## a free-standing (001) film of 6 cation layers cut from monoclinic (P21/c) Hf0.5Zr0.5O2, Hf and Zr in alternate planes, 2×1 cell, bare, doped with 2 Gd for Hf and 1 O vacancy per 53 Å² cell, dopants in the second cation layer at the face with the lower vacuum level before doping
LDA on r2SCAN+rVV10 geometries results
remark: not checked against measurements; includes a lasting rearrangement of the host
solution energy (taking up bixbyite Gd2O3 and giving off monoclinic HfO2): 0.427 eV per Gd
change on doping in the vacuum-level step (face with the higher vacuum level before doping minus face with the lower vacuum level before doping): 0.52 eV